Calculated properties

ZnTe in No. 216, Ge-for-Te substitution (GeTe), q = -2, without phonon-carrier scattering / r²SCAN + T-matrix and Boltzmann transport (remark: this method missed its lab check on dopants that give free carriers; the defect's scattering is probably a little low; the change in the bonds probably reaches beyond the atoms calculated) / number density of defects degrading the 300 K lattice thermal conductivity by 10% 5.1e+19 cm⁻³ / number density of defects degrading the 300 K lattice thermal conductivity by 50% 6.9e+20 cm⁻³